Simulation summary

Compound  Case  Method  Remark  Emission width at 0 K (electron capture at charge +4) [eV]
m-hafnium oxide  O-site As (As(O)), O sublattice position coordinated by 4 Hf atoms, mean separation 2.20 Å, total spin magnetization 1 μB (charge state +4), 0 μB (charge state +3)  hybrid DFT (HSE06)  it has rearranged away from the named sites; one charge is never the lowest (negative U); an unsure charge correction; such values missed their lab check  0.49